LaMoO3 (#62), temperature: 300 by Boltzmann equation in r2SCAN+U (remark: without scattering by spins) => mean phonon thermal conductivity κph at 300 K calculated using r2SCAN with a Hubbard U correction 5.20 W/m·K, lattice thermal conductivity along the least conductive direction at 300 K (BTE, r2SCAN+U) 5.02 W/m·K, κL,max/κL,min at 300 K from the r²SCAN+U phonon BTE 1.08